compound & space group & case & method & result \\
\hline
AuLa$_3$O$_6$ & P2/m & T = 300 K & r2SCAN & median v$_g$ (heat carriers, lowest-κ direction) 1.3 km s⁻¹; κ-weighted median phonon lifetime for transport along the least conductive direction 1.6 ps \\
Cu2(OH)3Cl & P21/m & at 300 K & r²SCAN+rVV10 & v$_{median}$ of heat carriers along the axis of largest κ 2.4 km s⁻¹; median relaxation time τ of the heat carriers in the direction of maximum thermal conductivity 5.1 ps \\
AgP2O6 & Cmcm & at 300 K & r2SCAN & v$_{median}$ of heat carriers along the axis of largest κ 3.3 km s⁻¹; median relaxation time τ of the heat carriers in the direction of maximum thermal conductivity 1.3 ps \\
AgO$_7$S$_2$ & P$\bar{1}$ & T = 300 K & r2SCAN & v$_{median}$ of heat carriers along the axis of largest κ 1.9 km s⁻¹; median relaxation time τ of the heat carriers in the direction of maximum thermal conductivity 3.1 ps \\
O$_8$PdS$_2$ & C2/m & T = 300 K & r²SCAN+rVV10 & median v$_g$ (heat carriers, lowest-κ direction) 1.1 km s⁻¹; κ-weighted median phonon lifetime for transport along the least conductive direction 6.1 ps \\
H$_6$NaRuY & F$\bar{4}$3m & T = 300 K & r2SCAN & median group velocity v$_g$ of the heat carriers 3.1 km s⁻¹ \\
CoCu$_2$F$_6$ & Cc & T = 300 K & r²SCAN+U & median group velocity v$_g$ of the heat carriers 2.0 km s⁻¹ \\
BaO$_3$Pd & P6$_3$cm & T = 300 K & r2SCAN & v$_{median}$ of heat carriers along the axis of largest κ 5.8 km s⁻¹ \\
F$_2$MgO$_6$S$_2$ & P$\bar{3}$ & T = 300 K & r²SCAN+rVV10 & v$_{median}$ of heat carriers along the axis of largest κ 2.0 km s⁻¹; median relaxation time τ of the heat carriers in the direction of maximum thermal conductivity 3.2 ps \\
PdSO3 & P21/m & at 600 K & r²SCAN+rVV10 & median v$_g$ (heat carriers, lowest-κ direction) 1.6 km s⁻¹; κ-weighted median phonon lifetime for transport along the least conductive direction 5.5 ps \\
BBrO$_3$Pb$_2$ & P321 & T = 300 K & r2SCAN & median v$_g$ (heat carriers, lowest-κ direction) 0.89 km s⁻¹ \\
Na$_3$O$_3$Sb & I$\bar{4}$3m & T = 300 K & r2SCAN & median group velocity v$_g$ of the heat carriers 2.7 km s⁻¹ \\
C6H4Cl2N2NiO & P2/c & at 300 K & r²SCAN+rVV10 & v$_{median}$ of heat carriers along the axis of largest κ 1.9 km s⁻¹; median relaxation time τ of the heat carriers in the direction of maximum thermal conductivity 5.0 ps \\
CsCrP2S7 & C2 & at 600 K & r2SCAN & median group velocity v$_g$ of the heat carriers 1.4 km s⁻¹ \\
serrabrancaite (MnPO$_4$·H$_2$O) & - & T = 300 K & r²SCAN+U & median v$_g$ (heat carriers, lowest-κ direction) 1.9 km s⁻¹; κ-weighted median phonon lifetime for transport along the least conductive direction 7.8 ps \\
N$_2$O$_6$Pt & P2$_1$/c & T = 300 K & r²SCAN+rVV10 & median v$_g$ (heat carriers, lowest-κ direction) 1.0 km s⁻¹; κ-weighted median phonon lifetime for transport along the least conductive direction 13 ps \\